formula  symmetry  system  method  remark  result
Ir3Ga2Al  P4/mmm  -0.75% biaxial strain in the (001) plane  r2SCAN  -  total energy per atom referenced to zero strain 1.445 meV atom⁻¹; mean in-plane stress (negative in compression) -1.028 GPa
tetragonal Al2AsSb  I-42d  under biaxial strain of +2.4% in the (001) plane  r2SCAN  -  total energy per atom referenced to zero strain 9.071 meV atom⁻¹; mean in-plane stress (negative in compression) 2.270 GPa
B1 CdS  -  under biaxial strain of +1% in the (001) plane  r2SCAN  -  total energy per atom referenced to zero strain 1.508 meV atom⁻¹; mean in-plane stress (negative in compression) 1.394 GPa
Zn3MoN4  Pmn21  -3% biaxial strain in the (001) plane, other dimensions held  r2SCAN  doubtful: two programs disagree under PBEsol  total energy per atom referenced to zero strain 27.02 meV atom⁻¹
rhombohedral MgZrN2  R-3m  under biaxial strain of +2% in the (0001) plane  PBEsol  -  total energy per atom referenced to zero strain 13.41 meV atom⁻¹; mean in-plane stress (negative in compression) 9.402 GPa
Al4N3P  P-43m  +2.25% biaxial strain in the (001) plane  vdW-DF-cx  -  total energy per atom referenced to zero strain 7.564 meV atom⁻¹; mean in-plane stress (negative in compression) 4.110 GPa
AlN  -  [0001], [1-100] shear strain component = +0.75%  MS1  -  total energy per atom referenced to zero strain 0.210 meV atom⁻¹; shear stress component 0.905 GPa
trigonal KSrRhF6  P312  under biaxial strain of +1% in the (11-20) plane  SevenNet-l3i5 (machine-learned potential)  -  total energy per atom referenced to zero strain 0.604 meV atom⁻¹; mean in-plane stress (negative in compression) 0.563 GPa
monoclinic Sc2AlN3  C2/m  [010], [100] shear strain component = +2.25%  r²SCAN+rVV10  -  total energy per atom referenced to zero strain 2.377 meV atom⁻¹; shear stress component 3.268 GPa
rhombohedral Mg2Cd3S3Se2  R3m  biaxially strained by +3% in the (0001) plane, cell otherwise fixed  optB88-vdW  -  total energy per atom referenced to zero strain 16.07 meV atom⁻¹; mean in-plane stress (negative in compression) 3.152 GPa
trigonal As2Se3  P-3m1  under biaxial strain of +0.8% in the (0001) plane  SevenNet-l3i5+D3(BJ) (machine-learned potential)  -  total energy per atom referenced to zero strain 0.807 meV atom⁻¹; mean in-plane stress (negative in compression) 0.686 GPa
tetragonal K2CaCdSb2  P-4m2  uniaxial [100] strain of -1.2%  r²SCAN+rVV10+SOC  -  total energy per atom referenced to zero strain 0.695 meV atom⁻¹; σ (uniaxial, tension positive) -0.548 GPa
InAl3Sb4  P3m1  +3% biaxial strain in the (11-20) plane, other dimensions held  r2SCAN  -  total energy per atom referenced to zero strain 20.73 meV atom⁻¹; mean in-plane stress (negative in compression) 3.368 GPa
trigonal CsTiO6Cl  P312  under biaxial strain of +1.2% in the (0001) plane  PBEsol  -  total energy per atom referenced to zero strain 3.256 meV atom⁻¹; mean in-plane stress (negative in compression) 2.812 GPa
hexagonal LaInO3  P63/mmc  under biaxial strain of +1.2% in the (0001) plane  r2SCAN  -  total energy per atom referenced to zero strain 2.415 meV atom⁻¹; mean in-plane stress (negative in compression) 2.192 GPa
monoclinic Rb2ZrClI3Br2  Cm  uniaxial [001] strain of +1%  r2SCAN  -  total energy per atom referenced to zero strain 0.202 meV atom⁻¹; σ (uniaxial, tension positive) 0.161 GPa
hexagonal SiSn  P-6m2  biaxially strained by +2% in the (0001) plane, cell otherwise fixed  WC  -  total energy per atom referenced to zero strain 9.692 meV atom⁻¹; mean in-plane stress (negative in compression) 2.762 GPa
trigonal LaYCu2S4  P-3m1  under biaxial strain of -0.75% in the (11-20) plane  PET-OMat-S+D3(BJ) (machine-learned potential)  -  total energy per atom referenced to zero strain 1.022 meV atom⁻¹; mean in-plane stress (negative in compression) -0.805 GPa
orthorhombic Ga3AlP2Sb2  Cmm2  uniaxial [001] strain of +1.5%  PBEsol  -  total energy per atom referenced to zero strain 1.206 meV atom⁻¹; σ (uniaxial, tension positive) 1.124 GPa
hexagonal Mg5ZnO6  P-6m2  biaxially strained by +2% in the (11-20) plane, cell otherwise fixed  PET-OMAD-S (machine-learned potential)  -  total energy per atom referenced to zero strain 7.912 meV atom⁻¹; mean in-plane stress (negative in compression) 5.464 GPa
half-Heusler ScPdSb  -  biaxially strained by +1.5% in the (001) plane, cell otherwise fixed  vdW-DF-C09  -  total energy per atom referenced to zero strain 6.907 meV atom⁻¹; mean in-plane stress (negative in compression) 3.389 GPa
orthorhombic MgZnO2  Pmn21  biaxially strained by +1.6% in the (001) plane, cell otherwise fixed  rigid-ion Morse (force field)  -  total energy per atom referenced to zero strain 5.548 meV atom⁻¹; mean in-plane stress (negative in compression) 4.326 GPa
rhombohedral InGa3AlN5  R3m  under biaxial strain of -0.8% in the (0001) plane  r2SCAN  -  total energy per atom referenced to zero strain 1.977 meV atom⁻¹; mean in-plane stress (negative in compression) -3.346 GPa
Pb5SSe3Te  I4mm  -0.75% uniaxial strain along [001]  PBEsol  -  total energy per atom referenced to zero strain 0.381 meV atom⁻¹; σ (uniaxial, tension positive) -0.608 GPa